- chalcopyrite magnesium germanium phosphide: r2SCAN meta-GGA bulk modulus B 71 GPa
- Ti7MoN8 [#215]: r2SCAN meta-GGA bulk modulus B 300 GPa
- alpha-vanadyl sulfate [#85]: r²SCAN+U+rVV10 bulk modulus B 69 GPa
- Ba3GaN3 [Cmcm]: r2SCAN meta-GGA bulk modulus B 57 GPa
- SrSO4 (strontium sulfate) [#230]: DFT (PBEsol) bulk modulus B 51 GPa; vs experiment: SrSO4 (celestite, Pnma): bulk modulus = 81.9 GPa (isotropic polycrystal average)
- Ag8Mn7ThF48 [P1]: r²SCAN+U bulk modulus B 31 GPa
- Ba2InVO6 [#225]: r2SCAN meta-GGA bulk modulus B 159 GPa
- Na2GeO3 (sodium germanate) [#12]: r2SCAN meta-GGA bulk modulus B 117 GPa
- LaCo2P4 [#139]: DFT (PBEsol) bulk modulus B 143 GPa
- Co2Al9 [#14]: r2SCAN meta-GGA bulk modulus B 116 GPa
- LaBiHfO6 [#149]: r2SCAN meta-GGA bulk modulus B 126 GPa
- Zr6Pd16Zn7 [#225]: r2SCAN meta-GGA bulk modulus B 157 GPa